First-principles data

With PBEsol, we obtain for the (010) facet of monoclinic GeSiN2O (#9) (8.5 Å slab) an E_vac − E_CBM of 4.39 eV.
Calculations on the (110) facet of B3 AlSb (17.5 Å slab) with HSEsol yield an E_vac − E_CBM of 4.09 eV. Measurements on the (110) surface of AlSb (F-43m) find an electron affinity of 3.65 eV (single crystal, (110) face, photoelectric threshold minus gap).
With PBEsol, we obtain for the (11-20) surface of NaLiCl2 (R-3m) (5.6 Å film) an E_vac − E_CBM of 1.80 eV.
Calculations on the (010) facet of α-HAlO2 (5.7 Å slab) with HSE06@PBE yield an E_vac − E_CBM of 2.35 eV.
Calculations on a sheet of Sb3GaSeS3Te2 (Cm) (2 layers) with r²SCAN+D3(BJ) (remark: doubtful) yield an E_vac − E_CBM of 5.55 eV.
Calculations on an ultrathin sheet of GaSe with LDA yield an E_vac − E_CBM of 3.77 eV.
Calculations on the (100) surface of LiGaS2 (Pna21) (9.8 Å film) with PBEsol yield an E_vac − E_CBM of 3.60 eV.
With PBEsol, we obtain for the (11-20) facet of trigonal CdHgSSe (#156) (8.5 Å slab) an E_vac − E_CBM of 4.56 eV.
Calculations on an ultrathin sheet of rhombohedral InSbSeTe2 (#160) (2L) with LDA (remark: doubtful) yield an E_vac − E_CBM of 4.56 eV.
With r2SCAN, we obtain for the (010) facet of orthorhombic ordered Sn0.25Si0.75 (#42) (4.8-Å-thick slab passivated with hydrogen) an E_vac − E_CBM of 3.84 eV.
With LDA, we obtain for the (100) facet of tetragonal NaAg2SbS4 (#121) (9.1 Å slab) an E_vac − E_CBM of 4.53 eV.
Calculations on an ultrathin sheet of orthorhombic Ti2N2ClBr (#25) (2L) with PBE+D3(BJ) (remark: doubtful) yield an E_vac − E_CBM of 5.54 eV.
With PBEsol, we obtain for an ultrathin sheet of ZrPtS2Se2 (remark: doubtful) an E_vac − E_CBM of 5.00 eV.
With PBE, we obtain for the (0001) facet of rhombohedral GeSb2Te4 (#166) (12.9 Å slab) an E_vac − E_CBM of 3.87 eV.
Calculations on the (11-20) facet of trigonal ordered Ga0.5Al0.5N (#156) (7.8 Å slab) with LDA yield an E_vac − E_CBM of 3.74 eV.
Calculations on the (11-20) facet of rhombohedral GaAlNAs (#160) (3.5 Å slab) with PBE yield an E_vac − E_CBM of 3.28 eV.
With revPBE, we obtain for the (11-20) facet of α-LiAlO2 (#166) (5.7 Å slab) an E_vac − E_CBM of 2.23 eV.
With PBEsol, we obtain for the (100) facet of tetragonal ordered Ga0.8Al0.2N (#82) (7.1 Å slab) an E_vac − E_CBM of 5.69 eV.
Calculations on an ultrathin sheet of monoclinic CdBiO2Cl (#11) (2L) with LDA yield an E_vac − E_CBM of 4.41 eV.
Calculations on the (110) facet of orthorhombic AgTaS3 (#63) (6.5 Å slab) with r2SCAN yield an E_vac − E_CBM of 5.03 eV.
With PBEsol, we obtain for the (11-20) facet of rhombohedral RbGdSe2 (#166) (4.2 Å slab) an E_vac − E_CBM of 3.19 eV.
Calculations on the (10-11) facet of T2-MgAl2C2 (5.2 Å slab) with r2SCAN yield an E_vac − E_CBM of 2.12 eV.
With PBE, we obtain for the (110) facet of rutile TiO2 (12.9 Å slab) an E_vac − E_CBM of 5.37 eV. In the lab, TiO2 (rutile, P42/mnm) shows an electron affinity of 3.9 eV (approximate).
Calculations on the (110) surface of 3C-SiC (F-43m) (9.2 Å film, hydrogen-capped) with LDA yield an E_vac − E_CBM of 3.31 eV.